Simulation summary

| formula | space group | method | remark | result |
|---|---|---|---|---|
| VCl3 | R-3, no. 148 | r²SCAN+rVV10 | - | magnetisation μ0M 0.25 T; magnetic energy difference ΔE = E_other − EFM (lowest-energy other order) 3 meV per magnetic atom |
| Li5Cr8Mo3O19 | P1 | r²SCAN+U | the magnetic order is undecided | magnetisation μ0M 0.30 T; magnetic energy difference ΔE = E_other − EFM (lowest-energy other order) -121 meV per magnetic atom |
| YCoSn | Pnma, no. 62 | r2SCAN | - | magnetisation μ0M 0.00 T; Fermi-level spin polarization magnitude 0.0 %; magnetic energy difference ΔE = E_other − EFM (lowest-energy other order) -55 meV per magnetic atom |
| VSiF6 | P-31c, no. 163 | r²SCAN+U | the magnetic order is undecided | magnetisation μ0M 0.40 T; magnetic energy difference ΔE = E_other − EFM (lowest-energy other order) 0.0 meV per magnetic atom |
| Cs3FeO5 | I4/mcm, no. 140 | r²SCAN+U | the magnetic order is undecided | magnetisation μ0M 0.06 T |
| perovskite MnVO3 | - | r2SCAN | - | magnetisation μ0M 0.00 T; magnetic energy difference ΔE = E_other − EFM (lowest-energy other order) -57 meV per magnetic atom |